| Crystal | Case | Method | Shortest Zn-Rh contact [Å] | Minimum Zn-Zn internuclear distance [Å] | net atomic charge of the Zn solute from Bader analysis [e] | Δδ<sub>n</sub> (normal expansion, relative to clean GB) [Å] |
|---|---|---|---|---|---|---|
| Zn at the [1-10]-tilt Σ11 (113) symmetric grain boundary in fcc Rh | sitting substitutionally on Rh positions, solute excess counted as 8.35 solute atoms per nm² | DFT-r2SCAN | 2.51 | 2.69 | 0.44 | -0.04 |